First-principles data

SrCa2AuN (space group P4/mmm, #123) by PBEsol -> density of states within about 0.2 eV of the Fermi energy 0.519 states/eV per atom, modulus of rigidity (Hill average) 30.64 GPa, modulus of elasticity (Hill average) 77.32 GPa, c11 114.4 GPa, c12 29.62 GPa, c13 26.22 GPa
Nb3S5Te (space group Cm, #8) by LDA -> density of states within about 0.2 eV of the Fermi energy 0.979 states/eV per atom
Ti2Si3C5 (space group P3m1, #156) by r2SCAN (remark: doubtful) -> c-axis κ_lat at 300 K 28.06 W/(m K)
Ag3AlGa2S6 (space group P31m, #157) by PET-OMat-S (machine-learned potential) -> formation energy from the elements -0.47 eV per atom
CsScS2 (space group R-3m, #166) by PBEsol -> lowest zone-center optical phonon frequency (negative if imaginary) 71.99 cm⁻¹, average high-frequency dielectric constant 6.147, polarization-averaged long-wavelength refractive index 2.479, n_e − n_o -0.234
B4PAs2Sb (space group R3m, #160), +1% biaxial strain parallel to (11-20) by HSE06 -> a 3.438 Å, lattice parameter c 33.88 Å, volumetric mass density 4.999 g/cc, average nearest-neighbour interatomic distance 2.059 Å, shortest center-to-vertex distance in the P coordination polyhedron 1.941 Å, maximum distance from P to its first-shell neighbors 2.087 Å
LaAl4AgS8 (space group R3m, #160) by LC-ωPBE -> calculated lowest direct band-gap energy E_dir 7.483 eV
Na3Ag2AuCl6 (space group C2/m) by PBEsol -> cell volume per atom 27.4 Å³/atom
CaMnCr4Se8 (space group F-43m, #216) by LDA -> magnetic moment 1.21 μB per atom
Ba2MgSe3 (space group Immm, #71) by PBEsol -> v_L (polycrystal) 3.775 km s⁻¹, transverse elastic wave velocity in the polycrystal 2.021 km s⁻¹, θ_D from the mean sound velocity 215.8 K
Ba2HgO2Cl2 (space group C2/m, #12), lattice parameters set to Sr2HgO2Cl2 values by DSH -> calculated E_gap 6.84 eV
Cd3Sb2 (space group P-3m1) by LDA -> calculated E_gap 0.00 eV
MgAs2 (space group I4122, #98), applied [110]–[001] shear of +3.6% by PBEsol+D3(BJ) -> calculated lowest direct band-gap energy E_dir 0.719 eV
Hg2Zn3S5 (space group R3m, #160), uniaxial strain ∥ [11-20]: +2% by HSE06 -> lowest zone-center optical phonon frequency (negative if imaginary) 25.11 cm⁻¹
Ag3AuAl4 (space group I4mm, #107) by r2SCAN (remark: doubtful: the cell and its end members may not have kept one structure) -> formation energy referenced to the P4/nmm phases of AuAl and AgAl 6.125 meV atom⁻¹
GaAlAs2 (space group P21/m, #11) by r2SCANh -> calculated E_gap 0.96 eV